First-principles data

- AgGeF3 (P21/c): r2SCAN meta-GGA volume 16.4 Å³ per atom
- BiMnV2Te2 (P-3m1): r2SCAN+rVV10 ΔHf -0.38 eV atom⁻¹